Sr₃Tl₅ in Cmcm, r2SCAN structure, axes b < a < c | GGA-PBEsol | product ρλ of resistivity and mean free path (constant mean free path, along a): 31.5 ×10⁻¹⁶ Ω m² | product ρλ of resistivity and mean free path (constant mean free path, along b): 32.0 ×10⁻¹⁶ Ω m² | product ρλ of resistivity and mean free path (constant mean free path, along c): 24.6 ×10⁻¹⁶ Ω m² | product ρλ of resistivity and mean free path (constant mean free path, from the conductivity's mean over directions): 28.9 ×10⁻¹⁶ Ω m²
bare β-Ga₂O₃ (010) surface, Cl atom (in Cl3Hf; bonded to Hf, and to Ga of the surface; one of 2 alike) of the adsorbed product of the step HfCl4 → HfCl3* + Cl*, coverage 0.73 per nm² | PBEsol ΔSCF on r2SCAN+rVV10 geometries (remark: not checked against measurements; the surface is metastable, as it has a lower form; the product may have lower forms) | core-level Cl 2p3/2 binding-energy shift (relative to Cl bonded to Hf in gaseous HfCl4): -0.86 eV
amorphous Al₂O₃ with 7.2 OH per 100 Å² of surface, reaction OH* + triazole → C2H2N3* + H2O (triazole = 1,2,4-triazole), 1.11 nm² cell, gas at 10 Pa | transition-state theory on rev-vdW-DF2//r2SCAN+rVV10 (remark: this method missed its lab check on sticking probabilities; a lower path may exist; includes a surface proton's move; one patch of a glass that a learned potential made; other bonds change too; the slab has a lower form) | Arrhenius activation energy of the reaction from the adsorbed state (250 °C): 1.23 eV | log10 of the rate constant of the reaction from the adsorbed state in s⁻¹ (250 °C): 0.3
diamond-cubic Ge, F–H complex (Fᵢ–Hᵢ), at the measured lattice, charge 0, atom: F with 1 Ge at 1.90 Å, part of the defect | HSE06 ΔSCF on r2SCAN geometries (remark: such values missed their lab check, which had only other elements; one k-point can split like atoms by about 0.3 eV) | core-level F 1s binding-energy shift (relative to interstitial F at charge -1): 1.72 eV
bare NiAl(110), S atom (bonded to C, and to Al and Ni of the surface) of intact adsorbed COS, coverage 1.08 per nm² | PBEsol ΔSCF on r2SCAN+rVV10 geometries (remark: not checked against measurements; at best metastable, as a reacted form is lower) | core-level S 2p3/2 binding-energy shift (relative to S bonded to C in gaseous COS, after adding the adsorbate-free surface's work function): -3.82 eV
loss of one I ligand (Al(Me-amd)I2* → Al(Me-amd)I* + I*) on the Al/Co-terminated CoAl(110) slab, Me-amd: N,N'-dimethylacetamidinate | rev-vdW-DF2 (remark: this method missed its lab check) | energy of the transition state relative to the gas-phase reactant: -3.37 eV
gas-phase dissociation HfCl4(thf) → HfCl4 + THF, thf: tetrahydrofuran | r2SCAN-D4//ωB97X-D3(BJ) (remark: not checked against measurements) | bond dissociation energy at 0 K: 0.92 eV
clean Mo(110) surface, full inhibitor layer of methanethiol (bound by MeSH → CH3S* + ½ H2), 1.54 nm² cell, 7.8 molecules per nm² | r2SCAN+rVV10 (remark: its electronic state is in doubt) | diameter of the widest opening once the most weakly held molecule is removed: 1.2 Å | fraction of the surface covered by the molecules' van der Waals spheres: 0.98 | diameter of the widest opening: 0.6 Å | mean height of the molecules' top atoms above the surface: 4.2 Å
dissociation of [Sr(OH)(H₂O)₇]⁺ into [Sr(OH)₂(H₂O)₆] and H⁺ in aqueous solution | LC-ωPBE-D3(BJ)/SMD//B3LYP-D4 with no outer waters and a literature proton hydration energy (remark: the same calculation in ωB97M-V/SMD missed its lab check; the method's mean absolute error on like measurements is 4.1 log units) | pKa at 25 °C: 18.5
6-layer stack of H-MoTe2 in AbA BcB AbA BcB AbA BcB stacking, sites lettered from the bottom, anions in capitals | LDA (remark: not checked against measurements) | mean electrostatic potential at layer 2's atoms minus layer 1's (from the bottom): -48.9 mV | mean electrostatic potential at layer 3's atoms minus layer 2's (from the bottom): 58.2 mV | mean electrostatic potential at layer 4's atoms minus layer 3's (from the bottom): -58.6 mV | mean electrostatic potential at layer 5's atoms minus layer 4's (from the bottom): 59.0 mV | mean electrostatic potential at layer 6's atoms minus layer 5's (from the bottom): -75.4 mV
an isolated pair of neutral Kr and Ru atoms, lowest electronic state found | scalar-relativistic r2SCAN (remark: the basis may hold a barely bound electron too tightly) | energy of the next electron configuration found above the lowest (0.35 Å apart): 0.76 eV
disordered RuO2 layer on Ru(0001), with 3.8 OH per nm² (a model of ruthenium's native oxide), reaction [C6H6N]* + Ru(tmm)(CO)3 → [C6H6N]Ru(tmm)(CO)2* + CO (Ru(tmm)(CO)3 = tricarbonyl(trimethylenemethane)ruthenium) at a full inhibitor layer of aniline (bound by aniline + OH* → C6H6N* + H2O; 3.8 per nm²), 1.57 nm² cell, gas at 10 Pa | transition-state theory on r2SCAN+rVV10 (remark: not checked against measurements; from a constrained structure, not a true saddle; one patch of a glass that a learned potential made; the final products' energy is unknown; with estimated vibrations) | log10 of the net rate per site in s⁻¹, ignoring competing reactions (150 °C): -36.4 | log10 of the net rate per site in s⁻¹, ignoring competing reactions (250 °C): -29.7 | log10 of the net rate per site in s⁻¹, ignoring competing reactions (350 °C): -25.1